DFT results

Formula & Case & Functional & Remark & Frozen-atom removal energy (to take neutral Ni far away with every atom frozen) [eV] \\
\hline
uncovered Ni(110) substrate & recoil ejection of Ni from the surface, θ = 0° kick along the outward normal to the uppermost atom (Ni, 7 Ni-Ni bonds), 0.68 nm² cell, 0 K & r²SCAN & this method missed its lab check on differences between elements' cohesive energies & 5.14 \\